Computed values

When ordered Hf0.5Zr0.5Mo (Fm-3m) is calculated with HSE06 (remark: doubtful: the average over energy may be far from the value at the Fermi level itself, and can even change the other way), the density of states within about 0.2 eV of the Fermi level is 1.446 states/eV per atom.
When Al4AsS3 (I4/mmm) (+3.6% uniaxial strain along [001]) is calculated with PBEsol, the volume is 17.4 Å³ per atom.
We ran r2SCAN on V2IrCu (P4/mmm) and found that its formation energy is -0.17 eV per atom.
When MgZr3N (Pm-3m) is calculated with N12 (remark: without LO-TO splitting), the highest zone-center phonon frequency is 559 cm⁻¹.
When SrSb3 (C2/m) is calculated with N12, the density of states within about 0.2 eV of the Fermi level is 0.160 states/eV per atom.
When Na2HgSnSe3S (P1) is calculated with r2SCAN, the longitudinal speed of sound in a polycrystal is 2.855 km/s, the transverse speed of sound in a polycrystal is 1.262 km/s and the elastic Debye temperature is 136.7 K.
We ran LDA on Ge5Si2C (Cmm2) and found that its density of states within about 0.2 eV of the Fermi level is 0.075 states/eV per atom.
When ZnZrRuRh (F-43m) is calculated with PET-OMat-S (machine-learned potential), the lowest optical phonon at the zone centre (negative if imaginary) is 154.0 cm⁻¹.
We ran PBEsol on half-Heusler TiRhBi and found that its hole mass (harmonic mean over directions) is 0.612 m_e, its shear modulus (Hill average) is 44.71 GPa, its Young's modulus (Hill average) is 121.2 GPa, its elastic constant C11 is 201.4 GPa and its elastic constant C12 is 108.2 GPa.
We ran SG4 on Mg4Pt2InAl (P-6m2) and found that its formation energy is -0.57 eV per atom.
When CdSc3C (Pm-3m) is calculated with HSE06, the bulk modulus is 99 GPa.
We ran PBEsol on ScInTe2 (P63/mmc) and found that its bulk modulus is 37 GPa.
We ran r2SCANh on Ag2CuTaTe4 (P-42m) (3 GPa) and found that its volume is 28.0 Å³ per atom.
We ran PET-OMat-S+D3(BJ) (machine-learned potential) on CaMgAsI (R-3m) and found that its lowest optical phonon at the zone centre (negative if imaginary) is 40.74 cm⁻¹.
We ran PBEsol on CuTiSn (P63mc) and found that its density of states within about 0.2 eV of the Fermi level is 0.534 states/eV per atom, its Drude plasma energy (mean over directions) is 2.568 eV, its Drude plasma energy (in the basal plane) is 1.600 eV, its Drude plasma energy (along c) is 3.830 eV, its resistivity times mean free path, ρλ (mean over directions) is 23.41 10⁻¹⁶ Ω m² and its resistivity times mean free path, ρλ (in the basal plane) is 56.14 10⁻¹⁶ Ω m².
When Mn4TlAl (Cmmm) is calculated with PET-OMat-S (machine-learned potential), the volume is 13.4 Å³ per atom.
We ran PBEsol on ordered Cs0.75Rb0.25Br (Cmmm) and found that its lowest optical phonon at the zone centre (negative if imaginary) is 25.71 cm⁻¹, its mean electronic relative permittivity is 2.640 and its long-wavelength refractive index (mean over directions) is 1.625.
We ran PET-OMAD-S (machine-learned potential) on D0a TiCu3 (uniaxial ε_[100] = -1.5%, ε_⊥ = 0) and found that its lowest optical phonon at the zone centre (negative if imaginary) is 108.4 cm⁻¹.
We ran PBEsol on BaPd2Al3 (P6/mmm) and found that its bulk modulus is 89 GPa.
We ran r2SCAN on SrMg2TeO6 (R-3) (5 GPa) (remark: without LO-TO splitting) and found that its highest zone-center phonon frequency is 780 cm⁻¹.
We ran r2SCAN on aluminum monoxide (AlO) (Imm2) and found that its lattice constant a is 2.952 Å, its lattice constant b is 8.292 Å, its lattice constant c is 4.762 Å, its density is 2.449 g/cm³, its mean distance to the nearest neighbour is 1.807 Å and its mean distance from Al to its 3 nearest neighbours is 1.812 Å.
We ran r2SCAN on Ti5NbAl2C4 (P3m1) and found that its resistivity at 300 K is 43.9 μΩ cm.
When ZnAlGaSe2STe (P1) is calculated with PET-MAD-S 1.6 (machine-learned potential), the formation energy is -0.83 eV per atom.
We ran HSE06 on Cu2CdSiS2Se2 (Fmm2) (2 GPa) and found that its calculated smallest direct gap is 1.983 eV.
When Ag2CuRu (I-4m2) is calculated with HSE06, the net magnetic moment is 0.53 μB per atom.
When H4SnAs2F2 (C2/m) is calculated with HSE06+D3(BJ), the calculated band gap is 1.20 eV.
When Mg2SeTe (I-42d) is calculated with r2SCAN, the elastic constant C33 is 55.73 GPa, the elastic constant C44 is 22.90 GPa, the Poisson's ratio (Hill average) is 0.339, the longitudinal speed of sound in a polycrystal is 4.260 km/s, the transverse speed of sound in a polycrystal is 2.103 km/s and the elastic Debye temperature is 226.9 K.
When HfCuIn (P63mc) is calculated with HSE06, the calculated band gap is 0.00 eV.
We ran r2SCAN+D3(BJ)-ATM on Zn3MoO6 (R3) (+2% biaxial strain parallel to (0001)) and found that its calculated smallest direct gap is 2.153 eV.
We ran HSE06 on In8SnPb (C2/m) (-2.4% biaxial strain parallel to (010)) (remark: doubtful: the k-mesh, or the interpolation on it, may be too coarse) and found that its energy relative to the unstrained cell is 4.696 meV/atom.
We ran r2SCAN on Ag2AlBS4 (I-4) and found that its lattice constant a is 5.589 Å, its lattice constant c is 9.549 Å, its density is 4.250 g/cm³, its mean distance to the nearest neighbour is 2.137 Å, its shortest distance from Al to its first shell of neighbours is 2.264 Å and its longest distance from Al to its first shell of neighbours is 2.264 Å.
When TaAgZn2 (P4mm) is calculated with PBEsol, the resistivity times mean free path, ρλ (mean over directions) is 13.02 10⁻¹⁶ Ω m², the resistivity times mean free path, ρλ (in the basal plane) is 11.03 10⁻¹⁶ Ω m², the resistivity times mean free path, ρλ (along c) is 20.43 10⁻¹⁶ Ω m², the Poisson's ratio (Hill average) is 0.308, the longitudinal speed of sound in a polycrystal is 4.394 km/s and the transverse speed of sound in a polycrystal is 2.312 km/s.